First-principles data

Calculations on O$_2$(ads) on CO-precovered Ru(0001) with a CO areal density of 9.8 × 10^14 cm⁻² (periodic surface cell of 1.02 square nanometres) with rev-vdW-DF2 yield a q$_{Bader}$(ads) of -0.80 e, a ΔΦ (after minus before adsorption) of 0.11 eV and a top harmonic vibrational frequency of the adsorbed species of 634 cm-1. With r2SCAN+rVV10, we obtain for O2 adsorbed on fluorinated bixbyite Y2O3(111), with 9.3 F per nm² (coverage 0.52 per nm², intact) (remark: one of several forms of this termination) a total Bader charge summed over the adsorbate atoms, net of nuclear charge of 0.00 e, a VL shift upon adsorption of -0.10 eV and a modulus of the adsorbate's Hirshfeld-projected spin magnetic moment of 1.97 Bohr magnetons. With rev-vdW-DF2, we obtain for HI adsorbed on Mo(110) precovered with 1.1 PhMe per nm² (periodic surface cell of 1.75 square nanometres) a q$_{Bader}$(ads) of -0.20 e, a ΔΦ (after minus before adsorption) of -0.12 eV and a top harmonic vibrational frequency of the adsorbed species of 1332 cm-1. With rev-vdW-DF2, we obtain for CH$_2$(ads) on CH$_3$-precovered Rh(211) with a CH$_3$ areal density of 7.5 × 10^14 cm⁻² (periodic surface cell of 1.07 square nanometres) (remark: an adsorbed state may be short-lived) a q$_{Bader}$(ads) of -0.18 e, a ΔΦ (after minus before adsorption) of -0.02 eV and a top harmonic vibrational frequency of the adsorbed species of 3038 cm-1. Calculations on C2H4 adsorbed on Si(100)-(2×1), with one F on each dimer atom (coverage 0.85 per nm², intact) with r2SCAN+rVV10 (remark: at best metastable, as a reacted form is lower in r2SCAN+rVV10) yield a total Bader charge summed over the adsorbate atoms, net of nuclear charge of 0.04 e and a VL shift upon adsorption of -0.15 eV. With rev-vdW-DF2, we obtain for SiF$_2$N(CH$_3$)$_2$ on Si-terminated ZrSi$_2$(021) (cell axes c < a < b) a q$_{Bader}$(ads) of -0.30 e, a change in work function due to adsorption of one adsorbate per 0.92 nm² of -0.44 eV and a top harmonic vibrational frequency of the adsorbed species of 3026 cm-1. Calculations on Al(CH3CH(CH2)CH3)3 adsorbed on Al-terminated RuAl(100) precovered with 1.2 dmbd per nm² (1.61 nm² cell, dmbd: 2,3-dimethylbutadiene) with rev-vdW-DF2 yield a q$_{Bader}$(ads) of -0.15 e, a ΔΦ (after minus before adsorption) of -0.09 eV and a top harmonic vibrational frequency of the adsorbed species of 3003 cm-1. With rev-vdW-DF2, we obtain for Cu(P(CH3)3)(acac) adsorbed on Al-terminated θ-CuAl2(001) precovered with 8.2 O per nm² (1.83 nm² cell, acac: acetylacetonate) (remark: the surface itself rearranges; the layer rearranges into a lower form than its reference; it may split as it lands; the search may have missed a lower arrangement of the layer) a q$_{Bader}$(ads) of -2.01 e, a ΔΦ (after minus before adsorption) of -0.76 eV and a top harmonic vibrational frequency of the adsorbed species of 3048 cm-1. Calculations on Co(iPr-amd)2 adsorbed on Si-terminated CoSi2(111) precovered with 4.0 I per nm² (1.49 nm² cell, iPr-amd: N,N'-diisopropylacetamidinate) with rev-vdW-DF2 yield a q$_{Bader}$(ads) of 0.19 e, a ΔΦ (after minus before adsorption) of -0.70 eV and a top harmonic vibrational frequency of the adsorbed species of 3080 cm-1. Calculations on SiH2Cl adsorbed on Si-terminated NbSi2(10-12) precovered with 7.8 CH3O per nm² (1.53 nm² cell) with rev-vdW-DF2 (remark: the surface itself rearranges) yield a q$_{Bader}$(ads) of -0.58 e, a ΔΦ (after minus before adsorption) of 0.31 eV and a top harmonic vibrational frequency of the adsorbed species of 2085 cm-1. With rev-vdW-DF2, we obtain for CH on Al/Co-terminated CoAl(110) with 3.3 preadsorbed Al(CH$_3$) per nm² (periodic surface cell of 0.91 square nanometres) a q$_{Bader}$(ads) of -0.89 e, a ΔΦ (after minus before adsorption) of -0.11 eV and a top harmonic vibrational frequency of the adsorbed species of 2948 cm-1. With rev-vdW-DF2, we obtain for H$_2$O(ads) on CH$_2$CHCH$_2$-precovered Ir(111) with a CH$_2$CHCH$_2$ areal density of 2.9 × 10^14 cm⁻² (periodic surface cell of 1.03 square nanometres) a q$_{Bader}$(ads) of -0.05 e, a ΔΦ (after minus before adsorption) of 0.47 eV and a top harmonic vibrational frequency of the adsorbed species of 3597 cm-1. With r2SCAN+rVV10, we obtain for GaMe3 adsorbed on TiN(111), with a full layer of F in the places of the next N (coverage 1.08 per nm², intact) (remark: an idealized termination) a total Bader charge summed over the adsorbate atoms, net of nuclear charge of 0.03 e and a change in surface work function due to the adsorbate of 0.15 eV. With rev-vdW-DF2, we obtain for AlH(CH$_3$)$_2$Cl on Al-terminated Ni$_2$Al$_3$(10$\bar{1}$1) a q$_{Bader}$(ads) of -0.92 e, a change in work function due to adsorption of one adsorbate per 1.21 nm² of 0.11 eV and a top harmonic vibrational frequency of the adsorbed species of 3002 cm-1. Calculations on Ti(CH3CH(CH2)O)(CH3CH(CH3)O)3 adsorbed on Si/Ti-terminated Ti5Si3(0001) with rev-vdW-DF2 (remark: the program warned about an electronic state) yield a q$_{Bader}$(ads) of -1.35 e, a change in work function due to adsorption of one adsorbate per 1.44 nm² of -1.13 eV and a top harmonic vibrational frequency of the adsorbed species of 3054 cm-1. With rev-vdW-DF2, we obtain for Al(MeCp)Cl adsorbed on Al-terminated D023-ZrAl3(110) a q$_{Bader}$(ads) of -0.74 e, a change in work function due to adsorption of one adsorbate per 1.47 nm² of -0.29 eV and a top harmonic vibrational frequency of the adsorbed species of 3129 cm-1. Calculations on RuCp2 adsorbed on α-cristobalite SiO2(101) with 4.9 OCH3 per nm² (intact molecule, surface coverage 0.61 nm^-2) with r2SCAN+rVV10 (remark: distant slab atoms move, so it may depend on the cell's size) yield a total Bader charge summed over the adsorbate atoms, net of nuclear charge of 0.02 e and a VL shift upon adsorption of 0.08 eV. With rev-vdW-DF2, we obtain for H$_2$O adsorbed on the silicon-terminated (112) face of tetragonal WSi$_2$ already covered with 14.5 oxygen atoms per square nanometer (periodic surface cell of 1.24 square nanometres) (remark: the surface itself rearranges; the layer rearranges into a higher form than its reference, and a lower one may exist; the layer has a lower arrangement that the search missed; may include a further rebuilding of the surface) a q$_{Bader}$(ads) of -0.03 e, a ΔΦ (after minus before adsorption) of -0.10 eV and a top harmonic vibrational frequency of the adsorbed species of 3318 cm-1. With rev-vdW-DF2, we obtain for iodine atom adsorbed on Co/Si-terminated CoSi (100) at a CH$_2$CHCH$_2$ precoverage of 3.4 per nm² (periodic surface cell of 1.17 square nanometres) a q$_{Bader}$(ads) of -0.38 e, a ΔΦ (after minus before adsorption) of 0.45 eV and a top harmonic vibrational frequency of the adsorbed species of 112 cm-1. Calculations on HF on Si-terminated TaSi$_2$(10$\bar{1}$2) with 19.6 F atoms per nm² preadsorbed (periodic surface cell of 1.53 square nanometres) with rev-vdW-DF2 (remark: the surface itself rearranges; the layer rearranges into a lower form than its reference; the layer has a lower arrangement that the search missed; may include a further rebuilding of the surface) yield a q$_{Bader}$(ads) of 0.00 e, a ΔΦ (after minus before adsorption) of -0.16 eV and a top harmonic vibrational frequency of the adsorbed species of 3118 cm-1. Calculations on SiH3SiH2SiH2 adsorbed on Si-terminated PtSi(011) (axes b < a < c) precovered with 3.8 CH3 per nm² (periodic surface cell of 1.58 square nanometres) with rev-vdW-DF2 yield a q$_{Bader}$(ads) of 0.01 e, a ΔΦ (after minus before adsorption) of 0.12 eV and a top harmonic vibrational frequency of the adsorbed species of 2162 cm-1. Calculations on Hf(cyclo[CCHCHCHCH])(NH) adsorbed on Hf/N-terminated HfN(100) with rev-vdW-DF2 yield a q$_{Bader}$(ads) of -0.84 e, a change in work function due to adsorption of one adsorbate per 1.03 nm² of 0.70 eV and a top harmonic vibrational frequency of the adsorbed species of 3442 cm-1. With rev-vdW-DF2, we obtain for SiH$_3$Cl adsorbed on the silicon-terminated (112) face of tetragonal MoSi$_2$ already covered with 5.6 iodine atoms per square nanometer (periodic surface cell of 1.24 square nanometres) (remark: the surface itself rearranges) a q$_{Bader}$(ads) of -0.01 e, a ΔΦ (after minus before adsorption) of 0.02 eV and a top harmonic vibrational frequency of the adsorbed species of 2194 cm-1. Calculations on NH$_2$ adsorbed on bare rutile-phase GeO$_2$(110) (intact molecule, surface coverage 0.93 nm^-2) with r2SCAN+rVV10 yield a total Bader charge summed over the adsorbate atoms, net of nuclear charge of 0.12 e, a VL shift upon adsorption of -0.92 eV and a modulus of the adsorbate's Hirshfeld-projected spin magnetic moment of 0.90 Bohr magnetons. With rev-vdW-DF2, we obtain for CH$_3$N(CH$_2$)CHC(CH$_2$)O* on NiSi(010) (Ni/Si termination, cell with b < a < c) a q$_{Bader}$(ads) of -1.74 e, a change in work function due to adsorption of one adsorbate per 1.16 nm² of -0.77 eV and a top harmonic vibrational frequency of the adsorbed species of 3089 cm-1. Calculations on adsorbed AlCl3 on the Al/Ni-terminated (110) surface of NiAl at a cyclopentadienyl precoverage of 3.7 nm⁻² (1.64 nm² surface supercell) with rev-vdW-DF2 (remark: an adsorbed state may be short-lived) yield a q$_{Bader}$(ads) of -0.07 e, a ΔΦ (after minus before adsorption) of 1.07 eV and a top harmonic vibrational frequency of the adsorbed species of 522 cm-1. Calculations on NiCl on δ-Ni$_2$Si(100) in the b < a < c setting, Ni-terminated, precovered with N(CH$_3$)$_2$ (3.8 nm⁻²) (periodic surface cell of 1.05 square nanometres) with rev-vdW-DF2 (remark: the layer rearranges into a higher form than its reference, and a lower one may exist) yield a q$_{Bader}$(ads) of -0.25 e, a ΔΦ (after minus before adsorption) of 0.12 eV and a top harmonic vibrational frequency of the adsorbed species of 361 cm-1. With rev-vdW-DF2, we obtain for AlI$_3$ on Al/Sc-terminated Al$_3$Sc(111) with 16.4 preadsorbed Al atoms/nm² (periodic surface cell of 1.16 square nanometres) (remark: the surface itself rearranges; the layer rearranges into a lower form than its reference; an adsorbed state may be short-lived) a q$_{Bader}$(ads) of -1.17 e, a ΔΦ (after minus before adsorption) of 0.30 eV and a top harmonic vibrational frequency of the adsorbed species of 233 cm-1. With rev-vdW-DF2, we obtain for NH$_2$ on a ScSi(010) surface terminated by both Sc and Si atoms (indexed with c < a < b) a q$_{Bader}$(ads) of -0.71 e, a change in work function due to adsorption of one adsorbate per 1.16 nm² of -0.01 eV and a top harmonic vibrational frequency of the adsorbed species of 3400 cm-1. With r2SCAN+rVV10, we obtain for NF$_3$ adsorbed on Ge(100)-(2×1) with one OH and one H per dimer, all OH on the same side of the row (intact molecule, surface coverage 0.78 nm^-2) (remark: at best metastable, as a reacted form is lower in r2SCAN+rVV10) a total Bader charge summed over the adsorbate atoms, net of nuclear charge of -0.03 e and a VL shift upon adsorption of -0.01 eV. With r2SCAN+rVV10, we obtain for SiMe3Cl adsorbed on bare anatase TiO2(001) (intact molecule, surface coverage 0.78 nm^-2) (remark: the real surface's reconstruction is left out; the surface is metastable, as it has a lower form; at best metastable, as a reacted form is lower in r2SCAN+rVV10) a total Bader charge summed over the adsorbate atoms, net of nuclear charge of 0.04 e and a VL shift upon adsorption of -0.61 eV. With r2SCAN+rVV10, we obtain for MeOH adsorbed on bare 4H-SiC(11-20) (coverage 0.93 per nm², intact) (remark: at best metastable, as a reacted form is lower in r2SCAN+rVV10) a total Bader charge summed over the adsorbate atoms, net of nuclear charge of -0.11 e and a VL shift upon adsorption of -0.77 eV.